Calculated properties

formula; symmetry; system; method; result
BaSrPd2Si2Ge4; Amm2; -; GGA-PBEsol; formation energy -0.61 eV per atom
V4InC2As; P-6m2; -; r²SCAN+D3(BJ)-ATM; density of states within about 0.2 eV of the Fermi level 0.607 states/eV per atom
RuNiGe; P4/nmm; -; r²SCAN+rVV10; formation energy -0.14 eV per atom
Th2As2Se; P-3m1; -; mBEEF; formation energy -1.26 eV per atom
GeTe2 (germanium ditelluride); Pbcn; [100], [001] shear strain component = +2.25%; GGA-PBEsol; lowest optical phonon at the zone centre (negative if imaginary) 16.47 cm⁻¹
MgLiTe2; Amm2; -; PET-MAD-S 1.6 (machine-learned potential); volume 28.5 Å³ per atom
Ga3N2P; P31m; -; PET-OMat-S (machine-learned potential); volume 14.5 Å³ per atom
BaCaCu2Ga2; P-3m1; -; vdW-DF3-opt1; volume 22.2 Å³ per atom
LaAgZnGa2; F222; -; GAM; density of states within about 0.4 eV of the Fermi level 0.527 states/eV per atom
Na3TeF; Pm-3m; ε_biax = -2.4% in the (001) plane; mBEEF; volume 19.3 Å³ per atom
cubic perovskite CsHgF3; Pm-3m; -; PBEsol+D3(BJ); mean electron effective mass 0.34 electron masses
K2O; P42/mnm; -; PET-OMAD-S (machine-learned potential); "elastic constant C44 12.73 GPa; Poisson's ratio (Hill average) 0.284"